First-principles data

Calculations on Sb at the fcc Cu Σ9 (221)[1$\bar{1}$0] symmetric tilt GB (one solute per 0.77 nm² of boundary area) with r2SCAN (remark: this method missed its lab check) yield a segregation energy at the preferred site with respect to the substitutional position in bulk Cu (negative = exothermic) of -0.39 eV.